First-principles data

Formula; Symmetry; System; Functional; Remark; Result
single gas-phase pair of neutral Si and Ta atoms; -; lowest state found, E(AB) − E(A) − E(B); scalar-relativistic ωB97M-V; "not checked against measurements; lacks spin-orbit coupling, which matters here"; "interaction energy at a separation of 0.9 Å 185.3 eV; interaction energy at a separation of 1 Å 118.2 eV; interaction energy at a separation of 1.1 Å 74.75 eV; interaction energy at a separation of 1.2 Å 47.49 eV; interaction energy at a separation of 1.3 Å 30.41 eV; interaction energy at a separation of 1.4 Å 19.33 eV"
amorphous In-Ga-Zn oxide (In:Ga:Zn = 1:3:2); -; "Ga atom (bonded to 5 O; 3.99 Å from the defect) at interstitial H (charge -1; as H on metal; nearest metals Ga at 1.5 Å, Zn at 2.6 Å, Ga at 3.0 Å, Ga at 3.0 Å and Ga at 3.1 Å)"; LAK on r2SCAN geometries; "such values missed their lab check; a learned potential made the glass; usually not the lowest form at this charge"; quadrupole interaction constant C_Q of the ⁷¹Ga nucleus -12.7 MHz
an interstitial N2 molecule in amorphous In-Ga-Zn oxide (In:Ga:Zn = 1:4:1); -; Fermi level at the conduction band minimum, against N2 gas; r2SCAN meta-GGA; "a learned potential made the glass; not checked against measurements; without dispersion"; standard deviation of the formation energy across sites adjacent to voids in charge state 0 0.44 eV
bare (110) face of molybdenum; -; (dimethylamino)dimethyl(3,3,3-trifluoropropyl)silane adsorbed, 1.12 nm² slab cell, gas phase at 10 Pa; transition-state theory on optB88-vdW//r2SCAN+rVV10; not checked against measurements; common logarithm of the fraction of sites occupied by the intact molecule at equilibrium at 250 °C, disregarding reactions -3.1
hexagonal TaN; P-6m2, #187; -; PBEsol on rescaled r2SCAN geometries; -; bulk DOS at the Fermi level 0.0345 states/(eV atom)
H-adsorbed NiSi(010) (21.3 atoms/nm² on the bare surface, Pnma setting with b shortest); -; cell area 1.13 nm²; r2SCAN+rVV10; "a rebuilt layer, which a real surface needn't reach; from a provisional projection; the starting surface has a lower form"; "average ICOHP per intact Si–Ni backbond prior to modification, for raised surface Si coordinated to 4 added H -2.39 eV; bond-averaged ICOHP after modification between a lifted surface Si bound to 4 added H and the Ni neighbours to which it is still back-bonded -1.77 eV"
the reaction CH3O* → CH3* + O* on Si-terminated PtSi(011) (axes b < a < c); -; -; harmonic transition-state theory on optB88-vdW//rev-vdW-DF2; the same calculation in rev-vdW-DF2 missed its lab check on barriers; "log10 k_fwd (s⁻¹) at 200 °C -9.7; log10 k_fwd (s⁻¹) at 300 °C -5.9; log10 k_fwd (s⁻¹) at 400 °C -3.1"
product complex of the gas-phase protolysis Ir(C2H4)2Cp + N2H4 → Ir(NH2NH)(C2H4)2 + CpH; -; multiplicity: singlet; ωB97X-D3(BJ); -; "scissile Ir–C bond distance 2.17 Å; Mayer bond order (MBO) of the Ir–C bond cleaved during the reaction 1.30; scissile H–N bond distance 2.61 Å; Mayer bond order (MBO) of the H–N bond cleaved during the reaction 0.00; separation of the iridium and nitrogen atoms between which the reaction forms a bond 2.05 Å; bond order (Mayer) of the Ir–N bond formed on going from reactants to products 1.23"
bare (111) face of copper; -; "reaction [C8H17S]* + HfCp(NMe2)3 → NMe2* + [C8H17S]Hf(C5H5)(NMe2)2 (HfCp(NMe2)3 = (cyclopentadienyl)tris(dimethylamido)hafnium) at a full inhibitor layer of 1-octanethiol (bound by OctSH → C8H17S* + ½ H2; 6.1 per nm²), 1.48 nm² slab cell, gas phase at 10 Pa"; transition-state theory on rev-vdW-DF2//r2SCAN+rVV10; "not checked against measurements; a surface atom is drawn up, over an unknown barrier; an inhibitor lifts off the surface, over an unknown barrier; from a constrained structure, not a true saddle; the final products' energy is unknown; with estimated vibrations"; "log10 of the net rate per site in s⁻¹ at 150 °C, ignoring competing reactions -51.8; log10 of the net rate per site in s⁻¹ at 250 °C, ignoring competing reactions -42.4; log10 of the net rate per site in s⁻¹ at 350 °C, ignoring competing reactions -36.0"
gaseous WFCl5; -; name: pentachlorofluorotungsten; binary-encounter-Bethe (BEB) theory on Hartree-Fock orbitals with an ωB97M-V threshold; "not checked against measurements; Hartree-Fock's electronic state may differ from DFT's"; "peak electron-impact TICS 18.6 Å²; electron energy at which the ionization cross section peaks 78 eV"
pseudomorphic Mo/Os(0001); -; 3 ML thick; r2SCAN+rVV10; -; "work function 5.17 eV; shortest distance between the first layer and substrate Os atoms 2.72 Å; Bader partial charge per atom in the first layer 0.29 e; surface-layer spin moment per atom, magnitude, from Hirshfeld analysis 0.00 μ_B; d-band center of the top layer relative to the Fermi level 0.01 eV"
(2×2)-O_hcp/Ru(0001) at θ_O = 0.25; -; N atom (bonded to H and 2 Si) of intact adsorbed SiMe3(NHSiMe3), adsorbed at a surface density of 0.99 × 10¹⁴ per cm²; r2SCAN+rVV10; -; "bond length d(N-H) 1.02 Å; bond length d(N-Si) 1.73 Å; height z (z = 0 at the top heavy atom of the adsorbate-free surface) 2.5 Å"